Calculated properties

- orthorhombic RbLuZnSe₃ (rubidium lutetium zinc selenide) (space group Cmcm, orthorhombic): r2SCAN density 5.56 g/cm³, energy above competing phases -12 meV/atom, cohesive energy 3.96 eV/atom
- rhombohedral Hf₂BF₂ (space group R-3m, rhombohedral), NSP calculation: r2SCAN+rVV10 density 9.79 g/cm³, cohesive energy 6.55 eV/atom, states at Fermi level 0.192 per eV per atom
- cubic TaRu₃B (tantalum ruthenium boride) (space group Pm-3m, cubic): r2SCAN density 12.44 g/cm³, energy above competing phases 92 meV/atom, cohesive energy 6.95 eV/atom, states at Fermi level 0.25 per eV per atom
- triclinic Au₂O(PO₄) (space group P-1, triclinic): r2SCAN+rVV10 density 6.63 g/cm³, energy above competing phases 33 meV/atom, cohesive energy 4.27 eV/atom
- orthorhombic Ti-Mn-Co compound TiMnCo (space group Imma, orthorhombic): PBE density 7.11 g/cm³, energy above competing phases 12 meV/atom, cohesive energy 5.03 eV/atom, states at Fermi level 1.19 per eV per atom
- LiCN (space group Pnma): r2SCAN density 1.05 g/cm³, energy above competing phases 308 meV/atom, cohesive energy 4.99 eV/atom; vs experiment: density 1.075 g/cm³ (298 K)
- hexagonal Zr-V-Al compound Zr₂V₃Al (space group P6₃/mmc, hexagonal): r2SCAN density 5.72 g/cm³, energy above competing phases 50 meV/atom, cohesive energy 4.98 eV/atom, states at Fermi level 0.95 per eV per atom
- cubic RbNbF₃ (rubidium niobium fluoride) (space group Pm-3m, cubic): r2SCAN density 4.62 g/cm³, energy above competing phases 334 meV/atom, cohesive energy 4.57 eV/atom
- monoclinic RbPdAuCl₄ (rubidium palladium gold chloride) (space group P2₁/c, monoclinic): r2SCAN density 4.44 g/cm³, energy above competing phases 27 meV/atom, cohesive energy 2.96 eV/atom
- Ba2AgOsO6 (space group I4/m): r2SCAN density 7.47 g/cm³, energy above competing phases 40 meV/atom, cohesive energy 5.08 eV/atom
- CsCr2F6 (space group C2): r2SCAN density 3.57 g/cm³, energy above competing phases 74 meV/atom, cohesive energy 4.40 eV/atom
- rhombohedral EuYbAs (europium ytterbium arsenide) (space group R3m, rhombohedral): r2SCAN density 6.55 g/cm³, energy above competing phases 167 meV/atom, cohesive energy 3.37 eV/atom, states at Fermi level 1.43 per eV per atom
- PdCu4Zn2Sn (space group R3m): r2SCAN density 9.21 g/cm³, energy above competing phases 71 meV/atom, cohesive energy 3.36 eV/atom, states at Fermi level 0.29 per eV per atom
- K4MnPtS4 (space group C2/c): r2SCAN density 3.53 g/cm³, cohesive energy 3.58 eV/atom
- Mn(SO4)(OH) (space group C2/c): PBE density 3.00 g/cm³, energy above competing phases -27 meV/atom, cohesive energy 4.47 eV/atom
- rhombohedral FeAl₃O₆ (iron aluminum oxide) (space group R3, rhombohedral): r2SCAN+U density 4.33 g/cm³, energy above competing phases 29 meV/atom